Calculated properties

crystal; system; theory; remark; result
gas-phase ligand exchange Pt(acac)2 + AlI3 → Pt(acac)I + Al(acac)I2; acac: acetylacetonate; transition-state theory with Eckart tunneling on r2SCAN-D4//ωB97X-D3(BJ); "not checked against measurements; a far lower saddle may exist; overstated, as the saddle lies below the reactants; the pair may be trapped as a complex; another path may be far faster"; "log10 of the rate constant in cm³ molecule⁻¹ s⁻¹ (100 °C, high-pressure limit) -17.7; log10 of the rate constant in cm³ molecule⁻¹ s⁻¹ (200 °C, high-pressure limit) -17.4; log10 of the rate constant in cm³ molecule⁻¹ s⁻¹ (300 °C, high-pressure limit) -17.2; log10 of the rate constant in cm³ molecule⁻¹ s⁻¹ (400 °C, high-pressure limit) -17.0"
amorphous oxide of Ga and Zn in the atomic ratio 5:1; "O atom (bonded to 3 Ga; 2.75 Å from the defect) at an O vacancy (charge +2; the missing O was bonded to 3 Ga; nearest metals Ga at 1.6 Å, Ga at 2.2 Å, Ga at 2.6 Å, Ga at 3.3 Å and Ga at 3.4 Å)"; LAK on r2SCAN geometries; "such values missed their lab check; a learned potential made the glass; includes a lasting rearrangement of the glass"; quadrupole coupling C_Q of ¹⁷O 4.21 MHz
zinc-blende ZnS; strontium-for-zinc substitution; r2SCAN with HSE06 band edges; a further charge may be stable; only stable charge 0.00 e
gaseous HfCl3(NSi2H6); name: trichloro(disilylamido)hafnium; G0W0@ωB97X-D3(BJ)//ωB97X-D3(BJ); not checked against measurements; "binding energy of occupied level 7 (counted from the highest, with levels of like energy grouped) 13.0 eV; binding energy of occupied level 8 (counted from the highest, with levels of like energy grouped) 13.2 eV; binding energy of occupied level 9 (counted from the highest, with levels of like energy grouped) 13.5 eV; binding energy of occupied level 10 (counted from the highest, with levels of like energy grouped) 14.0 eV; binding energy of occupied level 11 (counted from the highest, with levels of like energy grouped) 14.2 eV; binding energy of occupied level 12 (counted from the highest, with levels of like energy grouped) 14.8 eV"
clean p(2×2)-reconstructed Si₀.₅Ge₀.₅(100) surface with asymmetric dimers; "surface Si atom (bonded to 3 Ge, and to Cl of the adsorbate; 0.5 Å below the adsorbate-free surface's top heavy atom) beside reacted SiH2Cl2 (split into ClH2Si (on Ge) and Cl (on Si)), at a coverage of 0.82/nm²"; r2SCAN on r2SCAN+rVV10 geometries; "one random arrangement of the alloy; other products may be lower"; "Bader charge of Si (ground state) 0.92 e; Bader charge of Si (with the core hole, counting its charge) 0.11 e"
reaction Hf(CH3O)(MeCp)2N* → Hf(MeCp)2N* + CH3O* on Hf/N-terminated HfN(100); -; RPBE//rev-vdW-DF2; -; activation barrier from the adsorbed reactant 0.91 eV
exchange reaction SnCl₂(g) + SiH(CH₃)₃(g) → SnHCl(g) + SiCl(CH₃)₃(g); -; ωB97M-V//ωB97X-D3(BJ); not checked against measurements; activation enthalpy at 298 K (from separated reactants, singlet path) 60.2 kJ/mol
Si(100)-(2×1), with one H on each dimer atom; "etch step (*O)(*Si)(*SiH)SiH + HCl(g) → (*O)(*SiH)SiHCl + *SiH (HCl breaking the Si-Si back bond; O inserted in one of its back bonds), 1.18 nm² cell"; rev-vdW-DF2//r2SCAN+rVV10; r2SCAN+rVV10 missed its lab check on barriers; activation barrier (from the adsorbed state) 1.49 eV